- Zr3CuZn2 (P4/mmm): hybrid DFT (HSE06) density of states within about 0.2 eV of the Fermi energy 0.687 states/eV per atom, Voigt–Reuss–Hill shear modulus 34.73 GPa, VRH-averaged elastic modulus E 94.47 GPa, stiffness matrix element C11 136.4 GPa, stiffness matrix element C12 97.35 GPa, stiffness matrix element C13 102.5 GPa
- GeMo2SiSb2 (P-4m2): optB86b-vdW density of states within about 0.2 eV of the Fermi energy 0.795 states/eV per atom
- Zn3AlO4 (I-42m): DFT-PBEsol density of states within about 0.2 eV of the Fermi energy 0.103 states/eV per atom
- SrCaPt3Zn (R3m), uniaxial strain ε = +1.5% along [1-100]: r2SCAN+SOC density of states within about 0.2 eV of the Fermi energy 0.277 states/eV per atom, energy difference ΔE with respect to the unstrained lattice 2.178 meV atom⁻¹, uniaxial stress σ (positive in tension) 2.395 GPa
- BaMgPt2Al (I-4m2): TM density of states within about 0.2 eV of the Fermi energy 0.463 states/eV per atom
- SnPtS2Se2 (P-3m1), +1% biaxial strain in the (0001) plane: rVV10 density of states within about 0.2 eV of the Fermi energy 0.164 states/eV per atom, energy difference ΔE with respect to the unstrained lattice 1.715 meV atom⁻¹, ⟨σ∥⟩ (tension positive) 1.197 GPa
- L11 PtPd (R-3m): LDA (VWN) density of states within about 0.2 eV of the Fermi energy 1.958 states/eV per atom, Fermi-surface average of vF 3.430 10⁵ m/s
- Zr4Si2CN (P-3m1), ε_biax = -2.25% in the (0001) plane, all other strains zero: DFT (r2SCAN) density of states within about 0.2 eV of the Fermi energy 0.328 states/eV per atom, energy difference ΔE with respect to the unstrained lattice 18.67 meV atom⁻¹, ⟨σ∥⟩ (tension positive) -8.868 GPa